{"formula": "am-InGaZnO4", "case": "O atom (bonded to 2 In, 1 Ga and 1 Zn; 3.05 Å from the defect) at an O vacancy (charge +2; the missing O was bonded to 2 In and 1 Zn; nearest metals In at 2.2 Å, Ga at 2.4 Å, Zn at 2.7 Å, Ga at 3.0 Å and In at 3.0 Å)", "xc": "LAK on r2SCAN geometries", "remark": "such values missed their lab check; a learned potential made the glass", "¹⁷O quadrupolar coupling constant C_Q [MHz]": 1.30}